Compound  Space group  Method  Remark  Energy of formation [eV/atom]
copper germanide  P63/mmc  HSE06  -  -0.03
CaCu2Al  R3m  r2SCAN  -  -0.19
BaSrSi  Pnma  LAK  doubtful: it includes the strain energy of another functional's geometry  -0.39
ZrNbMoIr  F-43m  r2SCAN+SOC  -  -0.50